Computed values

- InSi26C27 (F-43m): DFT (LDA) (remark: doubtful: the moment doesn't fit the electron count, so bands are partly filled on this k-mesh) largest single-site spin moment (m_max) 0.081 μB